First-principles data

Crystal; Symmetry; System; Functional; Mean density of states in a window of roughly ±0.4 eV centred on E_F [states/eV per atom]
Sc₅Si₃; P6₃/mcm, #193; -; r2SCAN+rVV10+SOC; 0.604
Ru₆Nb₇B₈; P6/m, #175; -; OFR2; 0.395
VNb₄TaN₆; R3, #146; point defect Ti_{V}, 1 in 4; DFT (r2SCAN); 0.239
IrMn₈Nb₃; P3m1, #156; -; DFT (PBEsol); 1.239
rhodium; -; point defect Ir_{Rh}, 1 in 27; DFT (LDA); 1.403
Pt₂RuNb; P4/mmm, #123; point defect Cu_{Pt}, 12.5% Cu; DFT (r2SCAN); 0.495
Al₃Co; P6₃/mmc, #194; -; DFT (PBEsol); 0.231
CsCl-type AgLa; -; point defect Pd_{Ag}, 1 in 16; hybrid DFT (HSE06); 0.769
FeMnZrP₂; I4̄m2, #119; point defect Ti_{Zr}, 1 in 5; DFT (r2SCAN); 0.563
Al₂Ni₄ZrSc; P6̄m2, #187; point defect Ga_{Al}, 25% Ga; MS2; 0.628
V4CP2N; P-3m1; neutral N vacancy, 32-atom cell; DFT (r2SCAN); 0.508
Nb₆TaTi; Amm2, #38; point defect V_{Ta}⁰, 32-atom cell; DFT (r2SCAN); 1.266